Computed values

dried amorphous SiO2, with strained, exposed Si and 1.4 free OH per nm², intact adsorbed SiMe3(OEt), coverage 0.69 per nm² / r2SCAN on r2SCAN+rVV10 geometries (remark: one small patch, and a learned potential made the glass; the surface is metastable, as it has a lower form) / shift of the vacuum level by the adsorbate (relative to the adsorbate-free surface) -1.18 eV